Calculated properties

LDA run on NbSi in P213, neutral Nb vacancy, 32-atom cell, Si-rich (remark: doubtful: it includes the strain energy of another functional's geometry) finished: formation energy = 2.89 eV
r2SCAN run on ordered In0.5Ga0.125Al0.375P in Cm, neutral In vacancy (site 3 of 3), 32-atom cell, from the pure elements finished: formation energy = 3.79 eV
HSE06 run on ScZr4Se8 in R-3m, neutral antisite Zr on the Se sublattice (4-fold site), 26-atom cell, from the pure elements (remark: doubtful: it includes the strain energy of another functional's geometry) finished: formation energy = 3.84 eV
HSE06 run on ordered Ta0.2Nb0.8C in R-3m, neutral Nb vacancy (site 2 of 2), 40-atom cell, from the pure elements (remark: doubtful: it includes the strain energy of another functional's geometry) finished: formation energy = 5.26 eV